[PBEsol on HSE06 bands with spin–orbit coupling] InGaSSe (R3m): basal-plane hole mobility at 300 K = 28.02 cm² V⁻¹ s⁻¹, hole mobility parallel to c at T = 300 K = 181.7 cm² V⁻¹ s⁻¹, in-plane averaged hole mobility μh (strained plane, T = 300 K) = 28.02 cm² V⁻¹ s⁻¹, hole mobility perpendicular to the strained plane at 300 K = 181.7 cm² V⁻¹ s⁻¹
[GGA-PBEsol] ZrNb3Pd4Ga4 (No. 8): ΔEf = -0.5 eV per atom
[DFT-LDA] MgNiPtZn (No. 216): electronic density of states near the Fermi level (within about 0.2 eV) = 0.452 states/eV per atom, average Fermi velocity = 5.656 10⁵ m/s
[HSE] Ag2SCl6 (No. 12): mean atomic volume = 25 Å³/atom